GGA-PBEsol predicts that a sheet of VNbTe4 has a magnetic moment per atom of 0.29 μB/atom.

DFT-LDA predicts that FeIr3 [Pm-3m] (remark: not the ground state) has a magnetic moment per atom of 0.35 μB/atom.

r²SCAN gives MgTi2O4 [No. 227] (remark: doubtful) a magnetic moment per atom of 0.27 μB/atom.

PBE+U predicts that KCdFeF6 [No. 74] has a magnetic moment per atom of 0.00 μB/atom.

HSE predicts that Ba4AlFeNb2O12 [No. 38] (under uniaxial strain of +4.5% in the [010] direction) has a magnetic moment per atom of 0.25 μB/atom.

WC gives Ta2CrN3 [No. 71] a magnetic moment per atom of 0.44 μB/atom.

r2SCAN+rVV10 predicts that Mn3Ga [No. 223] (remark: not the ground state; doubtful) has a magnetic moment per atom of 1.98 μB/atom. When Mn3Ga (D0_22, I4/mmm) is measured, the saturation moment per atom is 0.1 μB.

revPBE gives Cs2FeS2 [No. 72] a magnetic moment per atom of 0.80 μB/atom.